Simulation summary

When the etch step *Ru + *F → RuF(g) (the Ru is an adatom, and takes F from the terrace) on Ru(0001) with 1.0×10¹⁴ F/cm² on its terrace (1.01 nm² cell) is calculated with rev-vdW-DF2//r²SCAN+rVV10 (remark: not checked against measurements; its electronic state is in doubt; the open-shell product is less sure), the reaction energy with the separated products as the final state is 5.33 eV, the energy change on desorption of the gaseous product is 5.18 eV and the E_des of the product from its lowest-energy adsorbed state found is 6.10 eV.

When the reaction Ti(CH3CH(CH3)O)(NH)* → Ti(CH3CH(CH3)O)N* + H* on N/Ti-terminated TiN(100) is calculated with RPBE//rev-vdW-DF2 (remark: this method puts whole depositions too far uphill), the reaction energy with each species adsorbed separately is 0.95 eV.

We ran rev-vdW-DF2 on the reaction SiF2I* → SiF2* + I* on Si-terminated tetragonal MoSi2(112) (remark: not checked against measurements) and found that its reaction energy with each species adsorbed separately is -0.29 eV.

We ran optB88-vdW//rev-vdW-DF2 on the reaction CCCCC* → CCC* + C2* on Al/Co-terminated CoAl(110) (remark: not checked against measurements; the program warned about an electronic state) and found that its reaction energy with each species adsorbed separately is 0.07 eV.

When the reaction SiMe2Cl2 → SiC2H6* + Cl* + Cl* (in which further bonds part too; SiMe2Cl2 = dichlorodimethylsilane) on clean W(110) (1.13 nm² cell) is calculated with RPBE//r²SCAN+rVV10 (remark: not checked against measurements; other bonds change too), the energy change from isolated reactants to adsorbed products, surface annealed is -1.54 eV.

We ran optB88-vdW//rev-vdW-DF2 on the reaction Mo(N(CH3)2)* → Mo* + N(CH3)2* on Mo(110) precovered with 10.7 O per nm² (1.12 nm² cell) (remark: this method puts whole depositions too far uphill; the layer rearranges into a higher form than its reference, and a lower one may exist; the layer has a lower arrangement that the search missed) and found that its reaction energy with each species adsorbed separately is 0.29 eV.

We ran rev-vdW-DF2 on bond scission in Ni(CO)2* to give Ni(CO)* and CO* on NiSi(010) with a mixed Ni–Si termination (axis convention b < a < c) (remark: this method puts whole depositions too far uphill) and found that its reaction energy with each species adsorbed separately is -0.26 eV.

We ran ωB97M-V//r²SCAN+rVV10 on the reaction Ru(tmm)(CO)3 → Ru(tmm)(CO)2* + CO (Ru(tmm)(CO)3 = tricarbonyl(trimethylenemethane)ruthenium) at a full inhibitor layer of trimethoxy(propyl)silane (bound by Si(nPr)(OMe)3 + H* → SiC5H13O2* + CH4O; 2.8 per nm²), less one molecule per cell, on amorphous SiO2 with 4.1 OH/nm² (1.45 nm² cell) (remark: not checked against measurements; one patch of a glass that a learned potential made; the separated products may be too high; the slab has a lower form) and found that its energy of the separated products relative to the separated reactants is 0.40 eV.

When the etch step *AlBr + *Br → AlBr2(g) (the Al is an adatom, and takes Br from the terrace) on RuAl(110) with 4.0 Br per nm² on its terrace (1.00 nm² cell) is calculated with RPBE//r²SCAN+rVV10 (remark: not checked against measurements; its electronic state is in doubt; other bonds change too; r2SCAN+rVV10's magnetism here may be an artefact; the open-shell product is less sure), the reaction energy with the separated products as the final state is 2.87 eV, the energy change on desorption of the gaseous product is 2.91 eV and the E_des of the product from its lowest-energy adsorbed state found is 2.65 eV.

We ran ωB97M-V//r²SCAN+rVV10 with a CCSD(T) cluster correction on the reaction Si-H* + Si2H6 → Si-SiH2(SiH3)* + H2 on H/Si(110) (1 H on each first-layer Si) (1.25 nm² cell) (remark: not checked against measurements) and found that its E(adsorbed products) − E(separated reactants) is -0.27 eV, its energy of the separated products relative to the separated reactants is -0.21 eV and its gaseous product desorption energy is 0.06 eV.

When the reaction Ir(C2H4)2(Cp)* → Ir(C2H4)2* + (Cp)* on Ir(211) is calculated with optB88-vdW//rev-vdW-DF2 (remark: this method puts whole depositions too far uphill), the reaction energy with each species adsorbed separately is -2.02 eV.

When the reaction Al(acac)(CH3)* → Al(acac)* + CH3* on Al-terminated θ-CuAl2(001) precovered with 10.9 O per nm² (1.46 nm² cell, acac: acetylacetonate) is calculated with rev-vdW-DF2 (remark: this method puts whole depositions too far uphill; the surface itself rearranges; the layer rearranges into a lower form than its reference; an adsorbed state may be short-lived; the layer has a lower arrangement that the search missed; may include a further rebuilding of the surface), the reaction energy with each species adsorbed separately is -0.37 eV.

We ran rev-vdW-DF2//r²SCAN+rVV10 on the reaction N-H* + CoCp2 → N-Co(C5H5)* + CpH (CoCp2 = bis(cyclopentadienyl)cobalt) on amorphous Si3N4 with 4.3 NH2 and 4.3 NH per nm² (1.16 nm² cell) (remark: not checked against measurements; its edge-sharing tetrahedra may be unusually reactive; one patch of a glass that a learned potential made; the slab has a lower form) and found that its E(adsorbed products) − E(separated reactants) is -0.12 eV and its E(separated products) − E(separated reactants), with the surface annealed is 1.57 eV.

We ran RPBE//rev-vdW-DF2 on SiH3F_ad → SiH2F_ad + H_ad on δ-Ni2Si (100) (Ni-terminated, axes b < a < c) (remark: not checked against measurements) and found that its reaction energy with each species adsorbed separately is -0.31 eV.

We ran rev-vdW-DF2//r²SCAN+rVV10 on the reaction O-H* + Si2H6 → O-SiH3* + SiH4 on a-Si2N2O surface with 1.7 NH2 nm⁻², 3.4 OH nm⁻² and 3.4 NH nm⁻² (1.18 nm² cell) (remark: not checked against measurements; its edge-sharing tetrahedra may be unusually reactive; one patch of a glass that a learned potential made; the slab has a lower form) and found that its E(adsorbed products) − E(separated reactants) is -1.17 eV, its energy of the separated products relative to the separated reactants is -0.95 eV and its gaseous product desorption energy is 0.22 eV.

When the reaction [C2H5O]* + HfI4 → I* + [C2H5O]HfI3 at a full inhibitor layer of ethanol (bound by EtOH + OH* → C2H5O* + H2O; 5.9 per nm²) on amorphous HfO2 with 6.7 OH/nm² (1.19 nm² cell) is calculated with ωB97M-V//r²SCAN+rVV10 (remark: not checked against measurements; in the adsorbed product the ligand only bridges to the surface; one patch of a glass that a learned potential made), the E(adsorbed products) − E(separated reactants) is -1.08 eV.

We ran r²SCAN+rVV10//rev-vdW-DF2 on the reaction CH2CCH* → CH2CC* + H* on N-terminated ε-TaN(10-11) (remark: not checked against measurements) and found that its reaction energy with each species adsorbed separately is 0.10 eV.

When CH4(a) → CH3(a) + H(a) on the Pt(111) facet is calculated with optB88-vdW//rev-vdW-DF2 (remark: not checked against measurements), the reaction energy with each species adsorbed separately is -0.03 eV.

We ran r²SCAN+rVV10//rev-vdW-DF2 on MoO2(NH2)Br* → MoO2(NH)Br* + H* on the Mo/N-terminated β-Mo2N(001) surface (remark: this method puts whole depositions too far uphill; the program warned about an electronic state) and found that its reaction energy with each species adsorbed separately is 0.44 eV.

When the reaction cyclo[CH2CH2CHCHCH2CHCHCH]* + O* → cyclo[CH2CHCHCH2CHCHCHCH]* + OH* on Cu(111) is calculated with rev-vdW-DF2 (remark: not checked against measurements), the reaction energy with each species adsorbed separately is -0.23 eV.

When the reaction Si-H + HF → Si-F + H2 of one molecule with one Si-H bond in hydrogenated amorphous SiCN with 39 atomic percent hydrogen (simulated as Si36N22C28H54) (at one 1.5 Å bond picked for a low transition state, with the attacked Si bonded to 1 H, 2 N and 1 C, and the leaving H to 1 Si) is calculated with PBE0-D3(BJ) on r²SCAN+rVV10 geometries (remark: the same calculation in r2SCAN+rVV10 missed its lab check on reaction energies; the glass is a bond-switching model), the energy change on reaction (starting from the free gas and the empty glass, by-product lost to the gas phase, negative if energetically favoured) is -1.43 eV.

When CH2OH(ads) → CH2(ads) + OH(ads) on mixed-terminated (Hf/N) HfN(100) is calculated with RPBE//rev-vdW-DF2 (remark: not checked against measurements; the program warned about an electronic state), the reaction energy with each species adsorbed separately is -1.24 eV.

When the reaction O-SiMe3* + AlMe3 → O-AlMe2* + SiMe4 (inhibitor's displacement; following O-H* + SiMe3(NMe2) → O-SiMe3* + HNMe2; the grafted Si is bonded to one O of the surface) on hydroxylated (0001) surface of α-Al2O3 with a bridging OH density of 15.3 nm⁻² (1.37 nm² cell) is calculated with r²SCAN+rVV10 (remark: not checked against measurements; other bonds change too), the overall reaction energy, from separated reactants to separated products is -1.10 eV, the reaction energy to the adsorbed product state, referenced to the separated reactants, before desorption is -1.57 eV and the ΔE_des of the gaseous product is 0.48 eV.

When the reaction Si2H5* → SiH(SiH3)* + H* (decomposition of an adsorbed fragment; the group's H moves to a surface Ge atom that is two bonds from its site, and its Si atom bonds to a surface Ge atom that is two bonds from its site) at the two atoms of one dimer (Ge-Si2H5 and Ge-H) on otherwise clean Si(001)-2×1, with its top layer of Ge (2.36 nm² cell) is calculated with RPBE//r²SCAN+rVV10 (remark: not checked against measurements; a state with two lone dangling bonds may have a lower, spin-polarized form), the reaction energy (negative = exothermic) is 0.30 eV.

When the reaction TaCl5* + H* → TaCl4* + HCl* on Si-terminated TaSi2(10-12) is calculated with RPBE//rev-vdW-DF2 (remark: this method puts whole depositions too far uphill), the reaction energy with each species adsorbed separately is 0.71 eV.

When the reaction Ta-O + H2O → Ta-OH + H-O of one molecule with one Ta-O bond in a-Ta2O5 (at one 2.06 Å bond picked for a low transition state, with the attacked Ta bonded to 5 O, and the leaving O to 2 Ta at an angle of 139° to the bond) is calculated with r²SCAN+rVV10 (remark: this method missed its lab check on reaction energies; a learned potential made the glass; other bonds change too; the search is unsure in glasses with a metal; the attacked bond doesn't fully break), the energy of reaction from the separated gas molecule and glass, negative when energetically favored is -0.61 eV.

When the reaction Ru(EtCp)2 → C14H17Ru* + H* (by C-H scission; Ru(EtCp)2 = bis(ethylcyclopentadienyl)ruthenium) on native oxide of molybdenum, modeled as amorphous MoO3 with 4.1 OH per nm² (1.46 nm² cell) is calculated with optB88-vdW//r²SCAN+rVV10 (remark: not checked against measurements; one patch of a glass that a learned potential made), the E(adsorbed products) − E(separated reactants) is -1.22 eV.

We ran rev-vdW-DF2//r²SCAN+rVV10 on the reaction O-H* + Ru(EtCp)2 → O-Ru(EtCp)* + EtCpH (Ru(EtCp)2 = bis(ethylcyclopentadienyl)ruthenium) at a full inhibitor layer of trimethoxy(propyl)silane (bound by Si(nPr)(OMe)3 + H* → SiC5H13O2* + CH4O; 2.0 per nm²) on amorphous WO3 with 4.1 OH per nm² (a model of tungsten's native oxide) (1.46 nm² cell) (remark: not checked against measurements; a surface atom is drawn up, over an unknown barrier; one patch of a glass that a learned potential made) and found that its E(adsorbed products) − E(separated reactants) is 2.38 eV and its energy of the separated products relative to the separated reactants is 2.32 eV.

When the reaction Si-C + NH3 → Si-NH2 + H-C of one molecule with one Si-C bond in hydrogenated amorphous silicon carbide (SiC:H) with 42% H (modelled as Si40C44H60) (at one 1.91 Å bond picked for a low transition state and for a low product, with the attacked Si bonded to 1 H and 3 C, and the leaving C to 1 H and 3 Si at angles of 101°, 103° and 131° to the bond) is calculated with PBE0-D3(BJ) on r²SCAN+rVV10 geometries (remark: the same calculation in r2SCAN+rVV10 missed its lab check on reaction energies; the glass is a bond-switching model), the energy of reaction from the separated gas molecule and glass, negative when energetically favored is -1.10 eV.

When the reaction Si-O + H2O → Si-OH + H-O of one molecule with one Si-O bond in borosilicate glass (Si30B8O72 model, Si:B = 15:4) (at one 1.63 Å bond picked as typical, with the attacked Si bonded to 4 O, and the leaving O to 2 Si at an angle of 140° to the bond) is calculated with r²SCAN on r²SCAN+rVV10 geometries (remark: the same calculation in r2SCAN+rVV10 missed its lab check on reaction energies; the glass is a bond-switching model), the energy of reaction from the separated gas molecule and glass, negative when energetically favored is 0.59 eV.

We ran rev-vdW-DF2 on the reaction Al(CH3CH(CH2)CH3)(N(CH3)2)* → Al(CH3CH(CH2)CH3)* + N(CH3)2* on Al-terminated Al3Ti(110) (remark: this method puts whole depositions too far uphill) and found that its reaction energy with each species adsorbed separately is 0.25 eV.

When the bond-breaking step that turns adsorbed RhCl(CO)2 into adsorbed Rh(CO)2 plus chlorine adatom on Al/Rh-terminated RhAl(110) is calculated with optB88-vdW//rev-vdW-DF2 (remark: this method puts whole depositions too far uphill), the reaction energy with each species adsorbed separately is -0.73 eV.